First-principles data

We ran Boltzmann equation in the hybrid HSE06 on Ag6(TeO6)(O2) [R-3] and found that its mean width of the phonons, as a share of their frequency, in HSE06 at 300 K is 10.3 %. We ran Boltzmann equation in the hybrid HSE06 on Ge5Te6 [P-31c] (temperature: 300) and found that its mean width of the phonons, as a share of their frequency, in HSE06 at 300 K is 7.6 % and its share of the lattice thermal conductivity that is tunnelling between modes at 300 K by the Boltzmann equation in HSE06 is 44.72 %. When Ga1 In1 Te1 [Imma] (temperature: 300) is calculated with Boltzmann equation in the hybrid HSE06, the mean width of the phonons, as a share of their frequency, in HSE06 at 300 K is 12.7 %. When Ba3Mn2O8 [R-3m] is calculated with Boltzmann equation in the hybrid HSE06, the mean width of the phonons, as a share of their frequency, in HSE06 at 300 K is 8.8 %. We ran Boltzmann equation in the hybrid HSE06 on Mg4 O5 V1 [C2/m] (temperature: 300) and found that its mean width of the phonons, as a share of their frequency, in HSE06 at 300 K is 0.8 % and its share of the lattice thermal conductivity that is tunnelling between modes at 300 K by the Boltzmann equation in HSE06 is 2.06 %. When silver metatitanate [C2/c] is calculated with Boltzmann equation in the hybrid HSE06, the mean width of the phonons, as a share of their frequency, in HSE06 at 300 K is 12.2 %. We ran Boltzmann equation in the hybrid HSE06 on Mn3 O4 Rb2 [Ibam] (temperature: 300) and found that its mean width of the phonons, as a share of their frequency, in HSE06 at 300 K is 5.6 % and its share of the lattice thermal conductivity that is tunnelling between modes at 300 K by the Boltzmann equation in HSE06 is 24.45 %. We ran Boltzmann equation in the hybrid HSE06 on CuFeO3 [R-3] and found that its mean width of the phonons, as a share of their frequency, in HSE06 at 300 K is 1.4 %. We ran Boltzmann equation in the hybrid HSE06 on Ba2MnTeO6 [Fm-3m] and found that its mean width of the phonons, as a share of their frequency, in HSE06 at 300 K is 1.7 %. When neodymium hafnium oxide [Fd-3m] is calculated with Boltzmann equation in the hybrid HSE06, the mean width of the phonons, as a share of their frequency, in HSE06 at 300 K is 10.5 %. When Cl1 Fe1 Li1 Mo1 O4 [P21/m] is calculated with Boltzmann equation in the hybrid HSE06, the mean width of the phonons, as a share of their frequency, in HSE06 at 300 K is 18.2 %. When barium tetragermanate [P321] is calculated with Boltzmann equation in the hybrid HSE06, the mean width of the phonons, as a share of their frequency, in HSE06 at 300 K is 1.4 %. When N2 Sc3 Tl1 [P63/mmc] (temperature: 300) is calculated with Boltzmann equation in the hybrid HSE06, the mean width of the phonons, as a share of their frequency, in HSE06 at 300 K is 0.7 % and the share of the lattice thermal conductivity that is tunnelling between modes at 300 K by the Boltzmann equation in HSE06 is 0.53 %. When Cu2 Ge1 Se1 Te2 [Cc] (temperature: 300) is calculated with Boltzmann equation in the hybrid HSE06, the mean width of the phonons, as a share of their frequency, in HSE06 at 300 K is 2.4 % and the share of the lattice thermal conductivity that is tunnelling between modes at 300 K by the Boltzmann equation in HSE06 is 3.59 %. When K2 Mn1 O12 V4 [P21/c] is calculated with Boltzmann equation in the hybrid HSE06, the mean width of the phonons, as a share of their frequency, in HSE06 at 300 K is 10.0 %. We ran Boltzmann equation in the hybrid HSE06 on Bi2 Fe1 Na1 O6 [R3] (temperature: 300) and found that its mean width of the phonons, as a share of their frequency, in HSE06 at 300 K is 4.3 % and its share of the lattice thermal conductivity that is tunnelling between modes at 300 K by the Boltzmann equation in HSE06 is 15.19 %. We ran Boltzmann equation in the hybrid HSE06 on SrAg2GeS4 [I222] and found that its mean width of the phonons, as a share of their frequency, in HSE06 at 300 K is 13.1 %. When CuMnVO4 [Cmcm] is calculated with Boltzmann equation in the hybrid HSE06, the mean width of the phonons, as a share of their frequency, in HSE06 at 300 K is 19.3 %. When Ag3 La1 S3 [R-3] is calculated with Boltzmann equation in the hybrid HSE06, the mean width of the phonons, as a share of their frequency, in HSE06 at 300 K is 11.5 %. When MgCr2O4 [Fd-3m] is calculated with Boltzmann equation in the hybrid HSE06, the mean width of the phonons, as a share of their frequency, in HSE06 at 300 K is 0.4 %.